Computed values

orthorhombic TlBaI₃ (thallium barium iodide) (Pnma)
functional: HSE06
computed direct gap E_g^dir: 3.61 eV

Zr3Ag2Zn2 (I4/mmm), (001) surface
functional: r2SCAN
E_vac − E_F: 4.42 eV

monoclinic KSc₃In₂Se₆ (potassium scandium indium selenide) (C2/m)
functional: HSE06
computed direct gap E_g^dir: 1.43 eV
computed E_g^SOC: 1.04 eV

beta-Be₃N₂, Li dopant on a Be site
functional: r²SCAN, against HSE06's band edges
remark: with a trapped carrier that spread in a larger cell
acceptor level position above E_v: 0.35 eV
depth of the defect's deepest level from the nearer band edge: 0.35 eV

tetragonal ZrIn intermetallic (P4/mmm)
functional: r2SCAN
bulk modulus B_0: 101 GPa

rhombohedral BiTi₆S₁₃Br (R3)
functional: HSE06+D3
formation enthalpy: -1.23 eV/atom

MoO3 (P63cm)
functional: r2SCAN
net spin moment: 0.00 μ_B/atom

orthorhombic InBr (indium bromide) (Cmcm)
functional: r²SCAN+rVV10
formation enthalpy: -0.74 eV/atom
experiment: formation enthalpy = -175.3 kJ/mol (298 K)

orthorhombic In₂GaN₃ (indium gallium nitride) (Pna2₁)
functional: r2SCAN
volume: 14.0 Å³/atom

triclinic ordered Cs₀.₅Li₀.₅Ni₆SbO₉ (P1)
functional: r²SCAN+U
formation enthalpy: -1.40 eV/atom

Ba2PdGeSi2 (Pmm2)
functional: r²SCAN+rVV10
volume: 25.9 Å³/atom

trigonal Co₂Ni₂Cu intermetallic (P-3m1)
functional: r2SCAN
bulk modulus B_0: 207 GPa

Ta4FeSiB2 (I4/mcm)
functional: r2SCAN
shear elastic modulus: 168 GPa
Young's modulus (Y): 413 GPa

hexagonal ErZnAl intermetallic (P6₃mc)
functional: r2SCAN
average energy of a set of vacancies: 2.33 eV

trigonal Ti₆N₇ (titanium nitride) (P-3m1)
functional: r2SCAN
shear elastic modulus: 178 GPa
Young's modulus (Y): 442 GPa

cubic ordered Mg₀.₂₅Hg₀.₇₅S (P-43m)
functional: r²SCAN+rVV10
volume: 24.8 Å³/atom

hexagonal Ba₈Au₉Bi₉ intermetallic (P6₃mc), (10-10) slab
functional: r2SCAN
E_vac − E_F: 4.12 eV

tetragonal KMgAs (potassium magnesium arsenide) (P4/nmm), (100) slab, atoms: as cut
functional: HSE06, as a correction to r²SCAN+rVV10
HSE06 depth of the valence band maximum below the vacuum level: 4.28 eV
electron affinity χ calculated with HSE06: 1.99 eV

LiCa4FePd10O16 (I-42m)
functional: r2SCAN
density ρ: 6.81 g/cm³
ΔE vs. competing phases: 39 meV per atom
cohesive energy E_c: 4.60 eV/atom

orthorhombic MgTeO₃ (Pnma)
functional: r²SCAN+U
computed bandgap energy: 3.91 eV

tetragonal Zn₂SiSe₄(103) surface (I-4)
functional: r²SCAN+rVV10
remark: may be polar
surface energy σ: 0.68 J/m^2

tetragonal BeSe (beryllium selenide) (P4₂/mnm)
functional: r²SCAN+rVV10
density ρ: 4.09 g/cm³
cohesive energy E_c: 4.17 eV/atom
experiment: BeSe (F-43m): cohesive energy = 725 kJ/mol (heats of formation); BeSe (sphalerite, F-43m): density = 4.315 g/cm³

tetragonal Ni₁₁Ge₃Se₂ (I4/mmm)
functional: r²SCAN+rVV10
volume: 12.6 Å³/atom

Ti6PdAu (P4/mmm)
functional: r2SCAN
average energy of a set of vacancies: 1.38 eV